Calculated properties

Within r²SCAN+rVV10, a Zr atom (in C6H18N3O3Zr; bonded to 3 N, and to 2 O of the surface) of the adsorbed product of the step O-Zr(NMe2)3* + O3 → O-Zr(NMe2)2(NMeCH2-OOOH)* (earlier: Zr(NMe2)4 binds at O-H and loses NMe2 as HNMe2) on SiO$_2$(101) (α-cristobalite, single SiOH: 4.9 nm⁻²) (surface coverage 0.61 nm⁻²) (remark: the product may have lower forms) is found to have a length of the shortest zirconium–nitrogen bond of 2.04 Å, a distance from Zr to its farthest bonded N neighbor of 2.13 Å, a length of the shortest bond from zirconium to surface oxygen of 2.00 Å, a Zr-O bond length to surface (max) of 2.47 Å and a vertical position with respect to the top non-H surface atom prior to adsorption of 1.3 Å.

Within r²SCAN+rVV10, a Zr atom (in C9H17N2Zr; bonded to 2 N and 5 C, and to 2 N and Al of the surface) of reacted ZrCp(NMe2)3 (split into C9H17N2Zr (on Al and N) and C2H6N (on Al)) on pristine AlN(10$\bar{1}$0) (surface coverage 0.59 nm⁻²) (remark: other products may be lower) is found to have a length of the shortest zirconium–nitrogen bond of 2.35 Å, a distance from Zr to its farthest bonded N neighbor of 2.36 Å, a length of the shortest zirconium–carbon bond of 2.50 Å, a distance from Zr to its farthest bonded C neighbor of 2.59 Å, a length of the shortest bond from zirconium to surface nitrogen of 2.28 Å and a Zr-N bond length to surface (max) of 2.30 Å.